First-principles data

Within PBE0-D3(BJ)//ωB97X-D3(BJ), ion-pair production in the gas phase (e + ZrCl₃I → ZrCl₂I⁺ + Cl⁻ + e) (remark: not checked against measurements) is found to have a thermochemical threshold energy at 0 K of 8.98 eV.
ion-pair production in the gas phase (e + IrO₂Br₂ → IrO₂Br⁺ + Br⁻ + e) was studied in CCSD(T)//ωB97X-D3(BJ) (remark: not checked against measurements; some of this molecule's thresholds have a large triples correction), where its thermochemical threshold energy at 0 K equals 7.58 eV.
Within PBE0-D3(BJ)//ωB97X-D3(BJ), the gas-phase ion-pair process e⁻ + C₂HF → CF⁺ + CH⁻ + e⁻ (parent molecule: fluoroacetylene) (remark: not checked against measurements) is found to have a thermochemical threshold energy at 0 K of 15.64 eV.
Within r2SCAN-D4//ωB97X-D3(BJ), the gas-phase dissociative electron attachment e⁻ + WF6(SMe2) → WF5(SMe2) + F⁻ (remark: not checked against measurements) is found to have a thermochemical threshold energy at 0 K of 1.01 eV.
Within B2GP-PLYP-D3(BJ)//ωB97X-D3(BJ), the capture of a free electron by vapor-phase SnCl₃(NCO) with dissociation to SnCl₃⁻ + NCO (remark: not checked against measurements) is found to have a thermochemical threshold energy at 0 K of -0.54 eV.
the gas-phase dissociative electron attachment e⁻ + RuCp(SiH3)(CO) → RuCp(CO) + SiH3⁻ was studied in B2GP-PLYP-D3(BJ)//ωB97X-D3(BJ) (remark: not checked against measurements), where its thermochemical threshold energy at 0 K equals 2.59 eV.
Within PBE0-D3(BJ)//ωB97X-D3(BJ), the gas-phase dissociative ionization e⁻ + InH(OMe) → In(OMe)⁺ + H + 2 e⁻ (remark: not checked against measurements) is found to have a thermochemical threshold energy at 0 K of 9.02 eV.
ion-pair production in the gas phase (e + TeOCl₂ → TeCl₂⁺ + O⁻ + e) was studied in ωB97M-V//ωB97X-D3(BJ) (remark: not checked against measurements), where its thermochemical threshold energy at 0 K equals 10.88 eV.